At the GGA-PBEsol level, AuCuIn₄Sc₆ (I4/mmm, No. 139) (-3% biaxial strain in the (001) plane) shows a density of states within about 0.4 eV of the Fermi level of 0.880 states/eV per atom and a mean in-plane stress, positive in tension of -2.111 GPa.

At the GGA-PBEsol level, GeO₈Si₂Sn (Cmmm, No. 65) shows a transverse speed of sound in a polycrystal of 5.093 km/s and an elastic Debye temperature of 801.6 K.

At the r2SCAN meta-GGA level, Br₆RbV (C2/m, No. 12) (on the lattice of CsVBr6) (remark: without LO-TO splitting) shows a highest zone-center phonon of 227 cm-1.

At the HSE06 hybrid DFT level, AgCdCuS₂Se₂Sn (P1, No. 1) shows a formation energy of -0.48 eV/atom.

At the HSE06 hybrid DFT level, KMgNaS₄Si (I222, No. 23) (remark: doubtful: it includes the strain energy of another functional's geometry) shows an energy of mixing from Na2MgSiS4 and K2MgSiS4 in the I-42m structure of 7.166 meV/atom.

According to GGA-PBEsol, FeIrRh₃ (Cm, No. 8) (remark: not the ground state) has a volume of 13.2 Å³/atom.

According to r2SCAN0, BeS₃TeZn₃ (P3m1, No. 156) has a computed band gap of 2.33 eV.

At the r2SCAN+rVV10 level, F₅In₄Li (I4/m, No. 87) shows a formation energy of -2.08 eV/atom.